Calculations on a neutral Ga-on-La antisite (8-fold site) in La3YGa4 (space group P4/mmm) (32-atom cell) with hybrid DFT (HSE06) yield a DOS near E_F (about ±0.4 eV) of 0.504 states/eV per atom.
Calculations on Hf2AgCu (space group P4mm) with DFT (r2SCAN) yield a DOS near E_F (about ±0.4 eV) of 0.490 states/eV per atom.
Calculations on Sn_S in luzonite Cu3AsS4 (1 of 16 replaced) with hybrid DFT (HSE06) yield a DOS near E_F (about ±0.4 eV) of 0.136 states/eV per atom.
With DFT-PBEsol, we obtain for neutral Va_Ir in Sn4Ir (space group C2/m, monoclinic) (30 atoms per supercell) a DOS near E_F (about ±0.4 eV) of 0.422 states/eV per atom.
With DFT-PBEsol, we obtain for I_Se in NiAs-type TiSe (space group P6_3/mmc, hexagonal) (1 of 18 replaced) a DOS near E_F (about ±0.4 eV) of 0.636 states/eV per atom.
Calculations on neutral N_i in Cu3Pd (space group P6_3/mmc, hexagonal) (24 atoms per supercell) with mBEEF yield a DOS near E_F (about ±0.4 eV) of 0.325 states/eV per atom.
Calculations on Ca2ScMoO6 (space group C2/m) with DFT (LDA) yield a DOS near E_F (about ±0.4 eV) of 0.405 states/eV per atom and a highest spin magnetic moment among all atomic sites of 0.000 μ_B.
With DFT (r2SCAN), we obtain for a neutral Si interstitial in Sr2MgPd4Si3 (space group P-4m2) (40-atom cell) a DOS near E_F (about ±0.4 eV) of 0.432 states/eV per atom.
Calculations on neutral Va_Co in NiCoHf2Si2 (space group R3m, rhombohedral) (24 atoms per supercell) with DFT (r2SCAN) yield a DOS near E_F (about ±0.4 eV) of 0.622 states/eV per atom, a near-E_F spin polarization of -27.45 %, a total spin moment per cell of 2.068 μ_B and a highest spin magnetic moment among all atomic sites of 0.534 μ_B.
With DFT-PBEsol, we obtain for W_In in rock-salt InP (space group Fm-3m, cubic) (25% W doping) a DOS near E_F (about ±0.4 eV) of 0.579 states/eV per atom.
With DFT (r2SCAN), we obtain for SnCa4P (space group P4/mmm, tetragonal) a DOS near E_F (about ±0.4 eV) of 0.355 states/eV per atom.
Calculations on W_Nb in Al3NbTi2 (space group P-3m1, trigonal) (1 of 6 replaced) with DFT (r2SCAN) yield a DOS near E_F (about ±0.4 eV) of 0.591 states/eV per atom.